Within r2SCAN, TaW$_3$Nb$_2$ (space group #35) (in the unit cell of TaW$_3$Mo$_2$) is found to have a near-Fermi-level density of states (DOS, window half-width ≈ 0.2 eV) of 0.635 states/eV per atom, a direction-averaged Drude plasma frequency of 6.966 eV and an orientation-averaged ρλ product of 7.497 10⁻¹⁶ Ω m².

Within LDA, RhIrCu$_4$ (space group #123) is found to have a near-Fermi-level density of states (DOS, window half-width ≈ 0.2 eV) of 0.992 states/eV per atom.